Computed values

| Compound | Symmetry | Case | Method | Remark | Result |
|---|---|---|---|---|---|
| YPdZn | P-62m | r2SCAN structure | LAK | - | ballistic conductance per area (across the (0001) plane) 0.647 ×10¹⁵ S/m²; ballistic conductance per area (across the (10-10) plane) 0.382 ×10¹⁵ S/m²; ballistic conductance per area (across the (11-20) plane) 0.375 ×10¹⁵ S/m²; ballistic conductance per area (across the (10-11) plane) 0.626 ×10¹⁵ S/m² |
| α-Si₃N₄ | - | chromium-for-silicon substitution (CrSi), 6c Wyckoff site, 4 N neighbors, mean distance 1.74 Å | r2SCAN | - | local moment on the Cr atom (charge -1, in its PAW sphere) 2.52 μB |
| tetragonal (P42/nmc) Hf0.5Zr0.5O2 with La on 6.25% of the cation sites, Ga on 6.25% of the cation sites and compensating vacancies on 3.12% of the O sites | - | stress-free, one quasi-random Hf14Zr14La2Ga2O62 cell | LDA | the same calculation in r2SCAN+rVV10 missed its lab check | energy relative to the polar Pca21 phase -31.8 meV per formula unit |
| ferroelectric orthorhombic HfO₂ | - | titanium in an interstitial position (Tiᵢ), optimal growth conditions for doping, Ti at -0.22 eV on a chemical-potential scale where the pure element is 0 | r²SCAN with HSE06 band edges | a lower state may be missing; not checked against measurements | formation energy with Fermi level in mid gap 2.02 eV |
| the gas-phase dissociative electron attachment e⁻ + Rh(thd)(CO) → Rh(CO)⁻ + thd | - | thd: 2,2,6,6-tetramethyl-3,5-heptanedionato | PBE0-D3(BJ)//ωB97X-D3(BJ) | not checked against measurements | thermochemical threshold energy at 0 K 2.34 eV |
| reaction CH3C(CH2)CHC(CH3)CH2O* → dmpd* + O* on Ru(10-11) | - | dmpd: 2,4-dimethylpentadienyl | harmonic transition-state theory on RPBE//rev-vdW-DF2 | - | log10 of the forward rate constant in s⁻¹ (200 °C) 7.0; log10 of the forward rate constant in s⁻¹ (300 °C) 8.1; log10 of the forward rate constant in s⁻¹ (400 °C) 8.9; log10 of the backward rate constant in s⁻¹ (300 °C, per site at unit coverages) -3.0 |
| antiparallel bilayer HfSe₂ halfway between the AbC AcB and AbC BaC stackings | - | P⊥ = 4 GPa, sites bottom → top, anions uppercase | LDA | not checked against measurements | energy (enthalpy) relative to AbC AcB stacking 35.18 meV per unit cell; interlayer spacing between the facing atomic planes 2.738 Å |
| Yb-doped wurtzite AlN with Yb on 16.7% of cation sites | - | stress-free, single Al₄₀Yb₈N₄₈ special quasirandom structure, collective polarization reversal through the hexagonal-BN-like intermediate | PBEsol | the same calculation in r2SCAN+rVV10 missed its lab check; real films switch at far lower fields | intrinsic coercive field from the path's steepest slope (forward) 21.5 MV/cm; intrinsic coercive field from the path's steepest slope (backward) 21.5 MV/cm |
| dissociation of LuH₃ into LuH₂ and H in the gas phase | - | - | PBE0-D3(BJ)//ωB97X-D3(BJ) | not checked against measurements | bond dissociation energy at 0 K 2.89 eV |
| In-Ga-Zn oxide (amorphous, 4:2:3 metal atomic ratio) | - | Zn atom (bonded to 4 O; 3.16 Å from the defect) at interstitial H (charge +1; as a hydroxyl; nearest metals Zn at 2.3 Å, Zn at 2.6 Å, Zn at 2.7 Å, In at 2.8 Å and In at 2.8 Å) | LAK on r²SCAN geometries | such values missed their lab check; a learned potential made the glass | quadrupole coupling C_Q of ⁶⁷Zn 21.9 MHz |
| O2 adsorbed on bare Pd(111) | - | coverage 0.95 per nm², intact | rev-vdW-DF2 | - | shortest bond from adsorbate O to surface Pd 2.01 Å |
| interstitial H near the interface of SiO2 on Si(001) (model 2) | - | 0.1 Å into the Si from interface 2, bonded to 2 Si at charge +1, bonded to 1 Si at charge -1 | HSE06 | one site in one model | net spin moment (charge state +1) 0.00 μB; length of the H atom's shortest bond, to Si (charge state +1) 1.646 Å; intrinsic atomic orbital (IAO) charge of the H atom (charge state +1) -0.19 e |
| one Mo atom filling a single Ti vacancy 1.3 Å beneath the Al-terminated (110) facet of Al₃Ti | - | - | RPBE on rescaled rev-vdW-DF2 geometries | the same calculation in rev-vdW-DF2 missed its lab check on pure metals | substitution energy (Mo taken from solid Mo, Ti returned to solid Ti) 0.07 eV; segregation energy (from the like site 4.0 Å deep, negative if this site is favored) -0.06 eV |
| wurtzite Al0.67Sc0.33N with Si on 8.33% of the cation sites and C on 8.33% of the anion sites | - | stress-free, one quasi-random Al28Sc16Si4C4N44 cell | HSE06 | - | longitudinal sound speed along c at open circuit 8.94 km/s |
| CH₃ adspecies on the Si termination of NbSi₂(101̄2) | - | - | detailed balance with unit sticking on r²SCAN+rVV10//rev-vdW-DF2 | the same calculation in rev-vdW-DF2 missed its lab check on binding energies | log10 of the desorption rate constant in s⁻¹ (200 °C) -9.0; log10 of the desorption rate constant in s⁻¹ (300 °C) -4.5; log10 of the desorption rate constant in s⁻¹ (400 °C) -1.4 |
| Cu (111), bare | - | reaction CHO2* + H2O → HCOOH + OH* at a full inhibitor layer of HCOOH (bound by HCOOH → CHO2* + ½ H2; 6.7 per nm²), A = 1.48 nm² per cell | r²SCAN+rVV10 | this method missed its lab check on layers' densities and losses; includes a rearrangement of the surface | activation barrier (from the adsorbed state) 0.50 eV |